r2SCAN+rVV10 run on C2H6 on clean β-Si3N4(0001), 0.67 intact molecules per nm² (remark: the surface is metastable, as it has a lower form; at best metastable, as a reacted form is lower in r2SCAN+rVV10) finished: Bader charge on the adsorbate (net, positive for electron loss) = 0.03 e, VL shift upon adsorption = -0.51 eV
rev-vdW-DF2 run on SiH3N(CH3)2/C54-TiSi2(111) (Si termination, Br precoverage 8.8 nm⁻²), supercell area of 1.36 nm² (remark: the surface itself rearranges; an adsorbed state may be short-lived; it may split as it lands; the layer has a lower arrangement that the search missed; may include a further rebuilding of the surface; the layer is metastable) finished: Bader charge on the adsorbate (net) = 0.01 e, change in surface work function after adsorption = -0.16 eV, top harmonic vibrational frequency of the adsorbed species = 2997 1/cm
rev-vdW-DF2 run on c-C(O)CCH2CHCHCHCHCH/Rh(100) finished: Bader charge on the adsorbate (net) = -0.72 e, work function shift on adsorption at 1 adsorbate per 1.16 nm² = -0.73 eV, top harmonic vibrational frequency of the adsorbed species = 3045 1/cm
r2SCAN+rVV10 run on C2H5SH adsorbed on the clean InAs(110) surface, 0.64 intact molecules per nm² finished: Bader charge on the adsorbate (net, positive for electron loss) = 0.08 e, VL shift upon adsorption = -0.42 eV
r2SCAN+rVV10 run on HBr on P-dimer-terminated InP(100)-(2×2) with an H coverage of one per dimer, 0.72 intact molecules per nm² (remark: at best metastable, as a reacted form is lower in r2SCAN+rVV10) finished: Bader charge on the adsorbate (net, positive for electron loss) = -0.16 e, VL shift upon adsorption = 0.18 eV
rev-vdW-DF2 run on CHCHNH2 adsorbate on Ni2Al3(10-11), Al-terminated finished: Bader charge on the adsorbate (net) = -2.20 e, work function shift on adsorption at 1 adsorbate per 1.21 nm² = -0.44 eV, top harmonic vibrational frequency of the adsorbed species = 3354 1/cm
rev-vdW-DF2 run on I on hfac-precovered Ru(0001) (1.3 hfac nm⁻²), 1.59 nm² cell, hfac: hexafluoroacetylacetonate finished: Bader charge on the adsorbate (net) = -0.09 e, change in surface work function after adsorption = -0.20 eV, top harmonic vibrational frequency of the adsorbed species = 133 1/cm
rev-vdW-DF2 run on adsorbed CHC on Ir(111) with preadsorbed N at 3.9 atoms/nm², supercell area of 1.03 nm² finished: Bader charge on the adsorbate (net) = -0.38 e, change in surface work function after adsorption = -0.36 eV, top harmonic vibrational frequency of the adsorbed species = 3162 1/cm
r2SCAN+rVV10 run on NH2/Cu(110), clean surface, 0.93 intact molecules per nm² finished: Bader charge on the adsorbate (net, positive for electron loss) = -0.45 e, Φ(with adsorbate) − Φ(without adsorbate) = -0.25 eV, size of the Hirshfeld-partitioned spin moment on the adsorbed species = 0.00 Bohr magnetons
rev-vdW-DF2 run on CH3NC(CH3)NCH adsorbate on NiAl(100), Al-terminated finished: Bader charge on the adsorbate (net) = -2.31 e, work function shift on adsorption at 1 adsorbate per 1.0 nm² = -1.06 eV, top harmonic vibrational frequency of the adsorbed species = 3054 1/cm
r2SCAN+rVV10 run on SiF4 on GaN(0001) with 75% of top Ga sites capped by NH2 and 25% by NH3, 0.95 intact molecules per nm² (remark: the slab has an unscreened polarization field) finished: Bader charge on the adsorbate (net, positive for electron loss) = -0.04 e, VL shift upon adsorption = 0.16 eV
rev-vdW-DF2 run on Sc(N(CH3)2)3 adsorbed on Al/Sc-terminated Al3Sc(111) precovered with 15.3 Al per nm², supercell area of 2.03 nm² (remark: the surface itself rearranges; an adsorbed state may be short-lived) finished: Bader charge on the adsorbate (net) = -0.78 e, change in surface work function after adsorption = -0.89 eV, top harmonic vibrational frequency of the adsorbed species = 3016 1/cm
rev-vdW-DF2 run on SiCl4 adsorbed on Si-terminated tetragonal MoSi2(112) precovered with 3.6 (Cp) per nm², supercell area of 1.65 nm² (remark: the search may have missed a lower arrangement of the layer) finished: Bader charge on the adsorbate (net) = -0.01 e, change in surface work function after adsorption = 0.00 eV, top harmonic vibrational frequency of the adsorbed species = 591 1/cm
rev-vdW-DF2 run on atomic I adsorbed on Ru/Si-terminated CsCl-type RuSi(110) precovered with 6.2 CO per nm², supercell area of 0.97 nm² finished: Bader charge on the adsorbate (net) = -0.21 e, change in surface work function after adsorption = -0.13 eV, top harmonic vibrational frequency of the adsorbed species = 110 1/cm
rev-vdW-DF2 run on CH4 adsorbed on Al-terminated γ-TiAl(110) precovered with 4.4 Al(CH3) per nm², supercell area of 1.37 nm² finished: Bader charge on the adsorbate (net) = -0.02 e, change in surface work function after adsorption = -0.02 eV, top harmonic vibrational frequency of the adsorbed species = 3063 1/cm
rev-vdW-DF2 run on Ru(acac)3 adsorbed on Al-terminated RuAl(100) precovered with 11.2 H per nm², 1.61 nm² cell, acac: acetylacetonate finished: Bader charge on the adsorbate (net) = -2.72 e, change in surface work function after adsorption = -1.14 eV, top harmonic vibrational frequency of the adsorbed species = 3108 1/cm